Relaxed structures from a DFT study of SiH2(NHtBu)2 adsorbed on hydroxylated bixbyite In2O3(111), with 3.4 bridging OH per nm²

They can include metastable forms and reference structures, such as a clean host or a free molecule. Learned potentials proposed many of the starting structures, and made any amorphous part.

A slab (C8H34In48N2O78Si), relaxed in r2SCAN+rVV10 with the first 49 atoms held:
171
Lattice="14.3236 0 0 -7.1618 12.4046 0 0 0 35" pbc="T T F"
H 4.276 0.312 5.001
H 11.913 3.546 5
H 5.291 8.563 5
H 0.086 6.326 5.257
H -1.729 9.163 5.256
H 1.632 9.319 5.257
O 4.125 0.157 5.938
O 12.12 3.493 5.937
O 5.232 8.755 5.94
O -0.043 6.332 6.211
O 1.694 9.202 6.211
O -1.659 9.272 6.21
O 3.449 5.996 6.622
O -3.696 6.417 6.621
O 0.241 12.394 6.621
O 8.838 3.029 6.812
O 5.363 3.233 6.812
O 7.277 6.14 6.812
O 10.528 0.131 6.859
O 2.008 3.218 6.858
O 8.942 9.053 6.859
In -1.904 5.331 7.169
In 3.492 8.091 7.17
In -1.595 11.385 7.169
In 3.666 1.933 7.328
In 7.031 1.986 7.265
In 10.812 2.209 7.328
In 9.084 5.096 7.264
In 5.364 5.319 7.264
In 7 8.26 7.328
In -0.003 8.269 7.389
In 1.7 5.216 7.525
In -3.497 8.32 7.525
In 1.79 11.269 7.525
In 0.347 2.245 7.673
In -5.394 10.978 7.673
In 5.04 11.583 7.672
O 1.87 0.644 7.817
O 12.826 1.298 7.816
O 6.782 10.46 7.818
O -0.257 4.351 8.133
O 3.517 10.007 8.134
O -3.268 10.448 8.133
O 5.279 0.783 8.196
O 11.002 4.181 8.196
O 5.197 7.437 8.195
O -1.653 7.294 8.305
O 1.667 7.327 8.305
O -0.021 10.185 8.306
O 7.307 2.251 9.326
O 5.441 4.943 9.328
O 8.708 5.209 9.321
O 10.548 1.845 9.517
O 3.481 2.336 9.528
O 7.448 8.213 9.517
O 1.941 4.881 9.687
O -3.898 8.288 9.698
O 1.952 11.647 9.686
O 0.29 2.02 9.842
O 5.259 11.649 9.845
O -5.545 11.125 9.855
In 2.053 0.865 10.151
In 5.413 1.276 10.214
In 12.534 1.348 10.154
In 10.498 4.045 10.2
In 5.557 7.068 10.202
In 6.885 10.18 10.157
In -0.001 4.138 10.303
In -3.558 10.324 10.344
In 3.565 10.336 10.309
In 8.757 1.204 10.447
In 7.154 4.135 10.364
In 8.901 6.986 10.448
In 3.813 4.215 10.463
In 1.781 6.93 10.455
In -2.06 7.392 10.463
In 0.252 10.503 10.466
O -0.295 6.245 10.761
O 1.87 9.034 10.781
O -1.597 9.532 10.841
O -1.934 3.384 10.942
O 5.184 9.033 10.932
O -3.276 12.378 10.963
O 6.892 0.071 11.15
O 10.825 5.922 11.116
O 3.759 6.426 11.131
O 5.595 3.038 11.379
O 8.883 3.34 11.374
O 6.99 6.032 11.372
O 12.643 0.948 12.298
O 1.612 0.985 12.29
O 7.176 10.47 12.286
O 9.195 0.871 12.438
O 9.026 7.503 12.442
O 0.264 3.948 12.479
O 3.322 4.077 12.464
O 3.605 10.66 12.475
O -3.808 10.198 12.579
O 1.476 6.984 12.789
O -1.897 7.563 12.771
O 0.363 10.259 12.821
In -0.354 6.017 12.939
In 2.102 9.101 12.955
In -1.691 3.059 13.107
In 5.351 9.401 13.093
In -1.713 9.621 13.076
In -3.785 12.343 13.097
In 7.129 12.396 13.194
In 7.462 0.039 13.342
In 3.492 6.054 13.323
In 10.639 6.336 13.303
In 10.887 0.187 13.449
In 8.994 2.982 13.446
In 5.242 3.146 13.448
In 7.265 6.283 13.44
In 1.879 2.95 13.46
In 8.735 9.294 13.46
O -1.762 11.867 13.736
O -2.013 5.044 13.777
O 3.772 8.139 13.772
O 7.096 2.143 13.898
O 8.955 5.072 13.901
O 5.463 5.22 13.893
O 3.643 1.841 14.02
O 10.906 2.285 14.05
O 6.895 8.286 14.03
O 0.021 1.947 14.392
O -5.639 11.374 14.368
O 5.464 11.441 14.383
O 2.16 4.796 14.704
O 2.082 11.898 14.692
O -4.246 8.074 14.795
H 0.548 8.208 14.829
H -0.108 1.951 15.346
H 5.542 11.326 15.336
H -3.383 11.443 15.322
H -5.398 11.517 15.291
H -1.551 7.002 15.395
N -1.78 9.691 15.405
Si -1.849 11.55 15.437
H -2.725 9.308 15.507
H 0.932 9.807 15.539
H -0.302 11.642 15.522
H 2.388 4.735 15.636
H 9.614 7.718 15.562
H 1.978 12.165 15.609
C 0.537 8.811 15.745
H 2.596 0.876 16.131
H 4.166 2.728 16.271
C -0.888 8.873 16.293
C -1.444 7.454 16.383
H 1.195 8.311 16.459
N 5.238 0.285 16.736
H -2.429 7.446 16.854
H 6.159 0.607 17.006
H -0.775 6.827 16.975
C 2.802 0.591 17.165
C 4.384 2.496 17.316
H -4.522 11.923 17.294
C 4.228 0.985 17.537
H 5.406 2.815 17.537
C -0.864 9.48 17.7
H -0.413 10.473 17.695
H 2.107 1.122 17.821
H 3.705 3.062 17.96
H -1.879 9.574 18.093
H -0.292 8.839 18.375
C 4.464 0.658 19.017
H -2.816 11.992 19.191
H 5.479 0.939 19.311
H 3.765 1.198 19.66

A slab (C8H34In48N2O78Si), relaxed in r2SCAN+rVV10 with the first 49 atoms held:
171
Lattice="14.3236 0 0 -7.1618 12.4046 0 0 0 35" pbc="T T F"
H 4.276 0.312 5.001
H 11.913 3.546 5
H 5.291 8.563 5
H 0.086 6.326 5.257
H -1.729 9.163 5.256
H 1.632 9.319 5.257
O 4.125 0.157 5.938
O 12.12 3.493 5.937
O 5.232 8.755 5.94
O -0.043 6.332 6.211
O 1.694 9.202 6.211
O -1.659 9.272 6.21
O 3.449 5.996 6.622
O -3.696 6.417 6.621
O 0.241 12.394 6.621
O 8.838 3.029 6.812
O 5.363 3.233 6.812
O 7.277 6.14 6.812
O 10.528 0.131 6.859
O 2.008 3.218 6.858
O 8.942 9.053 6.859
In -1.904 5.331 7.169
In 3.492 8.091 7.17
In -1.595 11.385 7.169
In 3.666 1.933 7.328
In 7.031 1.986 7.265
In 10.812 2.209 7.328
In 9.084 5.096 7.264
In 5.364 5.319 7.264
In 7 8.26 7.328
In -0.003 8.269 7.389
In 1.7 5.216 7.525
In -3.497 8.32 7.525
In 1.79 11.269 7.525
In 0.347 2.245 7.673
In -5.394 10.978 7.673
In 5.04 11.583 7.672
O 1.87 0.644 7.817
O 12.826 1.298 7.816
O 6.782 10.46 7.818
O -0.257 4.351 8.133
O 3.517 10.007 8.134
O -3.268 10.448 8.133
O 5.279 0.783 8.196
O 11.002 4.181 8.196
O 5.197 7.437 8.195
O -1.653 7.294 8.305
O 1.667 7.327 8.305
O -0.021 10.185 8.306
O 7.307 2.246 9.328
O 5.439 4.943 9.329
O 8.704 5.205 9.32
O 10.546 1.844 9.52
O 3.481 2.337 9.526
O 7.449 8.211 9.516
O 1.94 4.883 9.688
O -3.899 8.288 9.698
O 1.955 11.648 9.686
O 0.289 2.023 9.841
O 5.261 11.649 9.845
O -5.546 11.125 9.853
In 2.051 0.867 10.145
In 5.416 1.271 10.216
In 12.534 1.349 10.153
In 10.495 4.04 10.199
In 5.556 7.066 10.202
In 6.886 10.178 10.157
In -0.002 4.141 10.306
In -3.559 10.324 10.342
In 3.568 10.336 10.309
In 7.151 4.131 10.365
In 8.9 6.983 10.448
In 8.756 1.202 10.457
In 3.811 4.214 10.462
In 1.779 6.933 10.457
In -2.062 7.393 10.463
In 0.255 10.506 10.463
O -0.293 6.249 10.763
O 1.868 9.038 10.785
O -1.592 9.541 10.836
O -1.934 3.386 10.941
O 5.187 9.031 10.932
O -3.281 12.379 10.955
O 10.819 5.918 11.108
O 3.755 6.429 11.132
O 6.895 0.064 11.158
O 5.592 3.035 11.378
O 8.88 3.336 11.377
O 6.989 6.03 11.372
O 12.644 0.949 12.297
O 1.606 0.99 12.286
O 7.18 10.469 12.286
O 9.022 7.498 12.446
O 9.188 0.867 12.451
O 0.261 3.957 12.484
O 3.319 4.078 12.463
O 3.614 10.661 12.47
O -3.812 10.194 12.573
O -1.914 7.569 12.744
O 1.473 6.994 12.804
In -0.364 6.029 12.945
O 0.368 10.249 12.856
In 2.111 9.102 12.957
In -1.692 3.063 13.105
In 5.358 9.403 13.094
In -1.709 9.625 13.064
In -3.801 12.348 13.085
In 7.129 12.396 13.193
In 3.49 6.055 13.324
In 10.635 6.331 13.294
In 7.461 0.034 13.366
In 10.892 0.188 13.447
In 8.99 2.979 13.45
In 5.236 3.146 13.447
In 7.263 6.281 13.441
In 1.875 2.956 13.464
In 8.742 9.291 13.461
O -1.792 11.876 13.702
O -2.02 5.048 13.775
O 3.779 8.14 13.775
O 7.09 2.144 13.901
O 8.952 5.069 13.901
O 5.46 5.221 13.893
O 3.636 1.844 14.025
O 10.907 2.287 14.047
O 6.902 8.288 14.035
O 0.02 1.947 14.392
O -5.635 11.374 14.367
O 5.472 11.439 14.383
O 2.167 4.797 14.71
O 2.113 11.877 14.689
O -4.206 8.07 14.795
H -0.053 7.541 14.973
H -0.112 1.952 15.346
H 5.55 11.325 15.336
H -5.393 11.52 15.289
H -3.383 11.479 15.324
N -1.742 9.738 15.395
Si -1.852 11.588 15.412
H -0.306 11.757 15.423
H -1.689 7.075 15.525
H -2.689 9.345 15.461
H 2.41 4.73 15.638
H 9.66 7.721 15.568
H 2.022 12.083 15.623
H 0.973 9.745 15.65
C -0.74 7.517 15.829
H 2.599 0.837 16.205
H 4.174 2.68 16.285
C -0.921 8.938 16.36
H -0.284 6.877 16.587
C 0.458 9.544 16.592
N 5.266 0.251 16.773
H 6.187 0.596 17.013
H 0.398 10.486 17.138
C 2.833 0.546 17.232
H 1.058 8.843 17.177
C 4.402 2.467 17.331
H -4.47 11.873 17.352
H 5.421 2.8 17.542
C 4.262 0.958 17.578
H -2.653 8.391 17.552
C -1.687 8.886 17.687
H 2.144 1.058 17.908
H 3.721 3.036 17.971
H -1.863 9.898 18.057
H -1.121 8.333 18.439
C 4.522 0.656 19.059
H 5.543 0.935 19.33
H -2.764 11.994 19.257
H 3.837 1.213 19.703

A slab (C8H34In48N2O78Si), relaxed in r2SCAN+rVV10 with the first 49 atoms held:
171
Lattice="14.3236 0 0 -7.1618 12.4046 0 0 0 35" pbc="T T F"
H 4.276 0.312 5.001
H 11.913 3.546 5
H 5.291 8.563 5
H 0.086 6.326 5.257
H -1.729 9.163 5.256
H 1.632 9.319 5.257
O 4.125 0.157 5.938
O 12.12 3.493 5.937
O 5.232 8.755 5.94
O -0.043 6.332 6.211
O 1.694 9.202 6.211
O -1.659 9.272 6.21
O 3.449 5.996 6.622
O -3.696 6.417 6.621
O 0.241 12.394 6.621
O 8.838 3.029 6.812
O 5.363 3.233 6.812
O 7.277 6.14 6.812
O 10.528 0.131 6.859
O 2.008 3.218 6.858
O 8.942 9.053 6.859
In -1.904 5.331 7.169
In 3.492 8.091 7.17
In -1.595 11.385 7.169
In 3.666 1.933 7.328
In 7.031 1.986 7.265
In 10.812 2.209 7.328
In 9.084 5.096 7.264
In 5.364 5.319 7.264
In 7 8.26 7.328
In -0.003 8.269 7.389
In 1.7 5.216 7.525
In -3.497 8.32 7.525
In 1.79 11.269 7.525
In 0.347 2.245 7.673
In -5.394 10.978 7.673
In 5.04 11.583 7.672
O 1.87 0.644 7.817
O 12.826 1.298 7.816
O 6.782 10.46 7.818
O -0.257 4.351 8.133
O 3.517 10.007 8.134
O -3.268 10.448 8.133
O 5.279 0.783 8.196
O 11.002 4.181 8.196
O 5.197 7.437 8.195
O -1.653 7.294 8.305
O 1.667 7.327 8.305
O -0.021 10.185 8.306
O 7.317 2.253 9.321
O 5.454 4.948 9.325
O 8.72 5.215 9.327
O 10.549 1.844 9.517
O 3.482 2.344 9.517
O 7.44 8.22 9.53
O 1.948 4.889 9.686
O -3.909 8.278 9.685
O 1.962 11.632 9.699
O 0.294 2.022 9.845
O -5.563 11.14 9.843
O 5.24 11.639 9.856
In 2.059 0.873 10.155
In 5.412 1.286 10.2
In 12.533 1.348 10.158
In 10.502 4.052 10.202
In 5.56 7.075 10.212
In 6.879 10.191 10.157
In 0.005 4.146 10.309
In -3.584 10.333 10.302
In 3.554 10.318 10.346
In 8.76 1.198 10.449
In 7.164 4.136 10.361
In 3.825 4.215 10.448
In 1.808 6.933 10.466
In 8.904 6.99 10.461
In -2.053 7.394 10.454
In 0.266 10.489 10.464
O -0.274 6.264 10.779
O 1.887 9.019 10.845
O -1.612 9.536 10.758
O -1.932 3.394 10.933
O -3.268 12.384 10.941
O 5.187 9.046 10.968
O 6.875 0.066 11.115
O 10.848 5.93 11.127
O 3.779 6.402 11.155
O 5.611 3.037 11.373
O 8.889 3.327 11.371
O 6.997 6.033 11.372
O 1.657 0.981 12.299
O 12.638 0.951 12.287
O 7.194 10.513 12.296
O 9.145 0.828 12.444
O 3.318 4.005 12.437
O 0.268 3.951 12.477
O 9.038 7.483 12.461
O -3.885 10.2 12.475
O 3.568 10.592 12.587
O 1.542 6.959 12.819
O -1.854 7.63 12.781
O 0.328 10.261 12.771
In -1.786 9.7 12.935
In -0.331 6.031 12.951
In -1.697 3.066 13.094
In 2.017 9.073 13.083
In 5.404 9.495 13.106
In -3.676 12.337 13.107
In 0.006 0.03 13.196
In 7.323 0.019 13.302
In 3.474 5.925 13.341
In -3.664 6.348 13.319
In 8.969 2.964 13.439
In 5.245 3.119 13.446
In 7.27 6.279 13.44
In 10.84 0.187 13.466
In 1.88 2.887 13.453
In 8.764 9.296 13.456
O -1.998 5.066 13.772
O 3.979 7.987 13.798
O -1.796 11.623 13.772
O 7.074 2.108 13.899
O 8.955 5.056 13.89
O 5.473 5.181 13.893
O 10.889 2.285 14.031
O 6.922 8.305 13.985
O 3.682 1.816 14.051
O 0.016 1.954 14.385
O -5.492 11.406 14.391
O 5.505 11.614 14.377
O 2.12 4.67 14.691
O -4.088 8.141 14.694
H -0.347 7.819 14.777
O 1.946 12.04 14.8
H -0.125 1.941 15.337
H 4.404 9.658 15.303
H -0.372 10.245 15.347
H 5.49 11.337 15.3
H -5.429 11.508 15.347
N 2.071 9.111 15.418
H 0.84 6.696 15.515
Si 3.719 8.273 15.497
H 2.194 10.126 15.51
H 9.03 0.215 15.566
H 2.399 4.636 15.61
H 3.109 6.858 15.624
H -4.212 8.006 15.638
C 0.159 7.528 15.705
H 6.677 9.691 16.12
C 0.897 8.736 16.278
C -0.063 9.921 16.342
H -0.619 7.196 16.395
H 7.37 8.211 16.735
H 0.403 10.778 16.834
N 4.661 7.964 16.917
H -0.958 9.649 16.906
C 6.86 9.128 17.036
H 4.564 7.029 17.286
H 4.505 10.653 17.292
H 2.004 7.532 17.718
C 1.357 8.408 17.701
H 7.516 9.709 17.692
C 5.544 8.794 17.751
H 1.91 9.247 18.126
C 4.845 10.094 18.166
H 0.487 8.214 18.333
H 5.52 10.731 18.744
H 6.388 7.067 18.753
H 3.97 9.876 18.782
C 5.869 7.993 19.012
H 4.953 7.74 19.551
H 6.513 8.567 19.682

A slab (C8H34In48N2O78Si), relaxed in r2SCAN+rVV10 with the first 49 atoms held:
171
Lattice="14.3236 0 0 -7.1618 12.4046 0 0 0 35" pbc="T T F"
H 4.276 0.312 5.001
H 11.913 3.546 5
H 5.291 8.563 5
H 0.086 6.326 5.257
H -1.729 9.163 5.256
H 1.632 9.319 5.257
O 4.125 0.157 5.938
O 12.12 3.493 5.937
O 5.232 8.755 5.94
O -0.043 6.332 6.211
O 1.694 9.202 6.211
O -1.659 9.272 6.21
O 3.449 5.996 6.622
O -3.696 6.417 6.621
O 0.241 12.394 6.621
O 8.838 3.029 6.812
O 5.363 3.233 6.812
O 7.277 6.14 6.812
O 10.528 0.131 6.859
O 2.008 3.218 6.858
O 8.942 9.053 6.859
In -1.904 5.331 7.169
In 3.492 8.091 7.17
In -1.595 11.385 7.169
In 3.666 1.933 7.328
In 7.031 1.986 7.265
In 10.812 2.209 7.328
In 9.084 5.096 7.264
In 5.364 5.319 7.264
In 7 8.26 7.328
In -0.003 8.269 7.389
In 1.7 5.216 7.525
In -3.497 8.32 7.525
In 1.79 11.269 7.525
In 0.347 2.245 7.673
In -5.394 10.978 7.673
In 5.04 11.583 7.672
O 1.87 0.644 7.817
O 12.826 1.298 7.816
O 6.782 10.46 7.818
O -0.257 4.351 8.133
O 3.517 10.007 8.134
O -3.268 10.448 8.133
O 5.279 0.783 8.196
O 11.002 4.181 8.196
O 5.197 7.437 8.195
O -1.653 7.294 8.305
O 1.667 7.327 8.305
O -0.021 10.185 8.306
O 7.317 2.25 9.325
O 5.45 4.941 9.323
O 8.712 5.208 9.325
O 10.552 1.843 9.526
O 3.48 2.34 9.519
O 7.447 8.216 9.519
O 1.93 4.881 9.696
O -3.902 8.278 9.688
O 1.958 11.644 9.69
O -5.56 11.138 9.847
O 5.262 11.646 9.845
O 0.296 2.037 9.856
In 2.056 0.871 10.163
In 5.413 1.284 10.202
In 12.542 1.345 10.157
In 10.501 4.048 10.203
In 5.564 7.069 10.199
In 6.887 10.185 10.156
In -3.58 10.325 10.312
In 3.57 10.332 10.306
In 7.162 4.132 10.365
In -0.004 4.163 10.351
In 3.816 4.213 10.444
In 8.903 6.989 10.446
In 8.759 1.198 10.462
In 1.766 6.916 10.471
In -2.046 7.38 10.467
In 0.26 10.492 10.451
O 1.893 9.012 10.767
O -1.61 9.519 10.773
O -1.928 3.383 10.937
O -0.293 6.255 10.855
O 5.195 9.038 10.935
O -3.264 12.38 10.945
O 6.873 0.063 11.121
O 10.824 5.939 11.113
O 3.766 6.414 11.115
O 5.599 3.043 11.37
O 8.891 3.33 11.379
O 6.982 6.028 11.376
O 12.644 0.931 12.303
O 1.655 0.971 12.305
O 7.187 10.48 12.303
O 3.316 4.051 12.442
O 8.996 7.492 12.449
O 9.13 0.847 12.467
O -3.881 10.194 12.492
O 3.603 10.656 12.48
O 0.256 3.971 12.57
O 0.364 10.234 12.726
O 1.53 6.949 12.832
O -1.88 7.628 12.843
In 2.092 9.094 12.938
In -1.762 9.688 12.952
In -1.708 3.04 13.082
In -0.359 6.076 13.142
In 5.371 9.428 13.084
In -3.671 12.332 13.105
In 7.16 12.397 13.204
In 7.324 0.005 13.313
In 3.518 6.032 13.279
In 10.613 6.349 13.298
In 5.238 3.15 13.437
In 7.268 6.289 13.444
In 10.83 0.164 13.463
In 1.894 2.907 13.455
In 8.966 2.949 13.452
In 8.745 9.296 13.467
O -2.103 5.026 13.705
O 3.81 8.136 13.733
O -1.781 11.607 13.781
O 7.051 2.117 13.889
O 8.93 5.047 13.894
O 5.457 5.224 13.906
O 3.682 1.828 14.042
O 10.892 2.25 14.05
O 6.895 8.3 14.05
O 0.049 1.882 14.396
O -5.501 11.398 14.401
O 5.458 11.441 14.393
O -4.16 8.117 14.707
O 1.92 11.867 14.666
O 2.353 4.692 14.816
H 0.614 8.766 14.766
H -0.11 1.895 15.346
H 5.515 11.288 15.342
H 3.098 8.159 15.359
H -5.43 11.517 15.354
H -1.226 4.096 15.533
H 2.944 4.457 15.541
H 1.032 5.739 15.514
H -4.329 7.94 15.637
H 1.862 11.848 15.625
N 0.232 6.367 15.719
H -2.482 6.147 15.83
Si 0.887 7.987 16.011
N 2.559 8.167 16.238
H 5.161 8.777 16.191
H 0.283 3.788 16.446
C -0.716 4.232 16.485
H 4.558 6.376 16.531
C -0.609 5.723 16.788
C -1.998 6.351 16.785
H -1.946 7.431 16.934
H 4.238 10.059 17.022
H 0.101 8.618 17.095
C 4.636 9.043 17.113
H -1.297 3.731 17.262
C 3.484 8.064 17.373
C 4.054 6.643 17.465
H -2.608 5.922 17.583
H 3.25 5.924 17.642
H 5.357 9.019 17.933
H 1.049 5.488 18.18
C 0.026 5.872 18.177
H 4.778 6.555 18.279
H 0.038 6.91 18.508
H 2.354 9.444 18.601
C 2.782 8.442 18.672
H -0.55 5.302 18.909
H 1.981 7.742 18.911
H 3.493 8.427 19.5

A slab (C8H34In48N2O78Si), relaxed in r2SCAN+rVV10 with the first 49 atoms held:
171
Lattice="14.3236 0 0 -7.1618 12.4046 0 0 0 35" pbc="T T F"
H 4.276 0.312 5.001
H 11.913 3.546 5
H 5.291 8.563 5
H 0.086 6.326 5.257
H -1.729 9.163 5.256
H 1.632 9.319 5.257
O 4.125 0.157 5.938
O 12.12 3.493 5.937
O 5.232 8.755 5.94
O -0.043 6.332 6.211
O 1.694 9.202 6.211
O -1.659 9.272 6.21
O 3.449 5.996 6.622
O -3.696 6.417 6.621
O 0.241 12.394 6.621
O 8.838 3.029 6.812
O 5.363 3.233 6.812
O 7.277 6.14 6.812
O 10.528 0.131 6.859
O 2.008 3.218 6.858
O 8.942 9.053 6.859
In -1.904 5.331 7.169
In 3.492 8.091 7.17
In -1.595 11.385 7.169
In 3.666 1.933 7.328
In 7.031 1.986 7.265
In 10.812 2.209 7.328
In 9.084 5.096 7.264
In 5.364 5.319 7.264
In 7 8.26 7.328
In -0.003 8.269 7.389
In 1.7 5.216 7.525
In -3.497 8.32 7.525
In 1.79 11.269 7.525
In 0.347 2.245 7.673
In -5.394 10.978 7.673
In 5.04 11.583 7.672
O 1.87 0.644 7.817
O 12.826 1.298 7.816
O 6.782 10.46 7.818
O -0.257 4.351 8.133
O 3.517 10.007 8.134
O -3.268 10.448 8.133
O 5.279 0.783 8.196
O 11.002 4.181 8.196
O 5.197 7.437 8.195
O -1.653 7.294 8.305
O 1.667 7.327 8.305
O -0.021 10.185 8.306
O 5.479 4.947 9.348
O 7.33 2.2 9.364
O 8.726 5.187 9.359
O 3.494 2.363 9.527
O 10.542 1.82 9.566
O 7.461 8.214 9.559
O 1.942 4.905 9.704
O -3.879 8.281 9.724
O 1.932 11.634 9.722
O 0.31 2.051 9.847
O -5.565 11.152 9.843
O 5.236 11.644 9.858
In 2.06 0.88 10.136
In 12.571 1.357 10.104
In 5.408 1.312 10.187
In 10.494 4 10.196
In 5.596 7.071 10.201
In 6.88 10.199 10.157
In 0.003 4.171 10.323
In 3.551 10.317 10.313
In -3.565 10.353 10.287
In 7.182 4.116 10.386
In 3.819 4.239 10.448
In 0.183 10.478 10.369
In 8.77 1.162 10.55
In 1.772 6.944 10.475
In 8.918 6.993 10.502
In -2.03 7.387 10.466
O 3.915 0.004 10.941
O -1.917 3.385 10.944
O -0.281 6.267 10.851
O 1.76 9.09 10.917
O 5.177 9.037 10.956
O -1.602 9.526 10.979
O 10.833 5.898 11.082
O 3.778 6.458 11.121
O -0.311 12.401 11.159
O 5.63 3.03 11.408
O 8.902 3.227 11.437
O 7.04 6.039 11.413
O 12.725 0.945 12.247
O 1.649 1.012 12.289
O 7.156 10.489 12.326
O -4.063 10.273 12.379
O 0.3 3.98 12.537
O 3.35 4.092 12.467
O 3.611 10.642 12.528
O 9.109 7.457 12.588
O 9.032 0.678 12.688
O 1.567 6.957 12.833
O -1.908 7.511 12.862
In 2.192 9.015 13.026
In -1.642 3.023 13.083
In -0.324 6.036 13.093
In 5.402 9.397 13.117
In -3.727 12.369 13.078
In 0.037 0.006 13.22
In 10.66 6.155 13.211
In -2.234 9.517 13.175
In 7.053 0.086 13.27
In 10.992 0.201 13.268
In 3.591 6.072 13.296
In 1.914 2.922 13.437
In 8.952 2.892 13.52
In 5.22 3.188 13.462
In 7.306 6.272 13.493
In 8.706 9.335 13.48
O 0.671 10.337 13.715
O -2.059 4.949 13.767
O 3.883 8.121 13.843
O -1.888 11.491 13.784
O 8.962 4.987 13.931
O 5.5 5.234 13.935
O 3.681 1.837 14.05
O 7.004 2.102 13.971
O 10.914 2.195 14.002
O 6.95 8.292 14.081
O 0.037 1.949 14.408
O -5.503 11.472 14.419
O 5.464 11.509 14.405
O -3.8 8.789 14.633
H 0.344 10.093 14.59
O 2.405 4.73 14.847
H 1.222 5.488 15.182
O 0.297 5.966 15.283
H -0.116 1.967 15.36
H 5.494 11.467 15.367
H -5.429 11.62 15.368
H 2.913 4.508 15.636
H -2.172 5.372 15.631
H -3.69 8.837 15.587
H -0.923 8.404 15.652
H 1.635 8.317 15.836
H 9.681 5.924 16.129
H 10.742 3.612 16.377
H -0.944 10.045 16.361
H 1.64 9.983 16.486
N -1.987 5.745 16.568
C -0.942 8.974 16.589
C 1.559 8.921 16.744
Si -0.315 5.872 16.826
C 10.001 6.164 17.147
H -1.881 8.729 17.09
H -4.139 7.239 17.217
C 10.987 3.883 17.407
H 2.42 8.667 17.368
H 0.344 4.712 17.502
C -3.055 5.387 17.513
C 0.246 8.611 17.478
H 11.871 3.313 17.705
H 9.178 5.911 17.821
N 0.183 7.184 17.81
H 10.153 3.589 18.051
H 0.878 6.936 18.502
H 0.231 10.495 18.565
C 0.176 9.424 18.771
C -2.644 5.739 18.939
H -2.423 6.803 19.032
H -1.754 5.183 19.246
H -0.756 9.215 19.299
H 1.007 9.164 19.431
H 10.873 5.487 19.63

A slab (H12In48O78), relaxed in r2SCAN+rVV10 with the first 49 atoms held:
138
Lattice="14.3236 0 0 -7.1618 12.4046 0 0 0 28" pbc="T T F"
H 4.276 0.312 5.001
H 11.913 3.546 5
H 5.291 8.563 5
H 0.086 6.326 5.257
H -1.729 9.163 5.256
H 1.632 9.319 5.257
O 4.125 0.157 5.938
O 12.12 3.493 5.937
O 5.232 8.755 5.94
O -0.043 6.332 6.211
O 1.694 9.202 6.211
O -1.659 9.272 6.21
O 3.449 5.996 6.622
O -3.696 6.417 6.621
O 0.241 12.394 6.621
O 8.838 3.029 6.812
O 5.363 3.233 6.812
O 7.277 6.14 6.812
O 10.528 0.131 6.859
O 2.008 3.218 6.858
O 8.942 9.053 6.859
In -1.904 5.331 7.169
In 3.492 8.091 7.17
In -1.595 11.385 7.169
In 3.666 1.933 7.328
In 7.031 1.986 7.265
In 10.812 2.209 7.328
In 9.084 5.096 7.264
In 5.364 5.319 7.264
In 7 8.26 7.328
In -0.003 8.269 7.389
In 1.7 5.216 7.525
In -3.497 8.32 7.525
In 1.79 11.269 7.525
In 0.347 2.245 7.673
In -5.394 10.978 7.673
In 5.04 11.583 7.672
O 1.87 0.644 7.817
O 12.826 1.298 7.816
O 6.782 10.46 7.818
O -0.257 4.351 8.133
O 3.517 10.007 8.134
O -3.268 10.448 8.133
O 5.279 0.783 8.196
O 11.002 4.181 8.196
O 5.197 7.437 8.195
O -1.653 7.294 8.305
O 1.667 7.327 8.305
O -0.021 10.185 8.306
O 7.338 2.184 9.341
O 5.474 4.926 9.321
O 8.68 5.18 9.314
O 3.499 2.36 9.516
O 10.553 1.804 9.55
O 7.453 8.22 9.551
O 1.944 4.913 9.683
O -3.92 8.275 9.692
O 1.934 11.631 9.703
O 0.324 2.052 9.83
O -5.556 11.142 9.84
O 5.236 11.654 9.846
In 12.594 1.369 10.122
In 2.07 0.877 10.155
In 5.423 1.296 10.194
In 10.48 3.966 10.178
In 5.595 7.074 10.199
In 6.876 10.206 10.178
In -3.544 10.33 10.322
In 7.17 4.108 10.361
In 0.016 4.199 10.358
In 3.819 4.242 10.437
In -2.098 7.372 10.435
In 3.534 10.321 10.368
In 0.189 10.48 10.377
In 8.774 1.161 10.533
In 1.792 6.949 10.5
In 8.893 6.97 10.493
O -0.305 6.316 10.814
O -1.921 3.402 10.925
O 5.173 9.041 10.938
O -1.58 9.535 10.91
O -3.229 12.396 10.91
O 10.732 5.839 11.029
O 1.742 9.112 10.989
O 3.813 6.43 11.088
O 6.9 0.01 11.178
O 5.658 3.009 11.392
O 8.881 3.246 11.395
O 7.027 6.022 11.383
O 12.781 0.986 12.239
O 1.698 0.981 12.289
O 7.152 10.494 12.323
O 3.406 4.06 12.443
O -3.972 10.248 12.409
O 0.338 3.936 12.471
O 3.643 10.711 12.501
O 9.111 0.792 12.631
O 9.04 7.432 12.585
O -2.26 7.493 12.571
O 1.637 6.789 12.691
In -1.553 3.135 13.087
In -0.392 6.431 13.059
In 5.311 9.413 13.112
In -3.656 12.325 13.069
In 0.067 0.014 13.216
In 11.039 0.25 13.24
In 10.628 6.093 13.18
In 1.881 8.976 13.191
In 7.159 0.119 13.314
In 3.547 6.051 13.319
In -2.028 9.437 13.253
In 1.938 2.951 13.444
In 5.228 3.193 13.445
In 8.99 2.91 13.474
In 7.287 6.303 13.461
In 8.744 9.332 13.455
O -1.787 11.498 13.719
O -1.905 5.106 13.784
O 3.74 8.164 13.795
O -0.133 8.531 13.778
O 10.983 2.287 13.935
O 8.948 4.983 13.909
O 5.506 5.249 13.908
O 3.726 1.808 14.013
O 7.046 2.144 13.951
O 6.905 8.325 14.034
O 1.163 10.892 14.133
O 0.084 1.945 14.405
O -5.488 11.445 14.408
O 5.476 11.57 14.402
O -3.764 8.77 14.645
O 2.341 4.718 14.737
H 0.51 10.409 14.665
H -0.048 1.96 15.358
H 5.484 11.54 15.364
H -5.42 11.57 15.36
H -3.708 8.887 15.598
H 2.612 4.619 15.654
